DFT results

Formula & Symmetry & System & lab value & Theory & Remark & Result \\
\hline
alpha-quartz SiO2 & P3221 & (0001) surface, 5.5 Å film & SiO2 (amorphous): ionisation energy 9.4 eV & PBE+D4 & - & IP 8.33 eV \\
orthorhombic TiVGe$_2$Si$_2$ & F222 & neutral germanium on the titanium site, 36-atom cell, from the pure elements & - & r²SCAN & - & formation energy 5.30 eV \\
InGa3Sb3As & Amm2 & - & - & WC & doubtful: it includes the strain energy of another functional's geometry & formation energy referenced to the Amm2 phases of InGa$_3$Sb$_4$ and InGa$_3$As$_4$ 0.173 meV per atom \\
monoclinic Co$_2$Ni$_2$GeSi$_3$ & Pm & - & - & DFT-LDA & - & ΔH$_f$ -0.49 eV atom⁻¹ \\
cubic ZrN & - & - & - & DFT-LDA & - & density of states N(E) averaged over approximately E$_F$ ± 0.2 eV 0.321 states/eV per atom; average Fermi velocity 10.54 10⁵ m/s \\
orthorhombic CoB & Pnma & (001) surface plane, 3.9 Å film & - & GGA-PBEsol & - & density of states N(E) averaged over approximately E$_F$ ± 0.2 eV 1.164 states/eV per atom \\
rhombohedral AgBiO$_2$ & R$\bar{3}$m & - & - & GGA-PBEsol & - & maximum zone-centre phonon frequency ω$_{max}$ of the modelled cell 550.5 cm-1 \\
monoclinic HfO$_2$ & P2$_1$/c & (001) surface plane, 10.4 Å film & - & GGA-PBE & doubtful & γ$_{surf}$ 1.43 J m-2 \\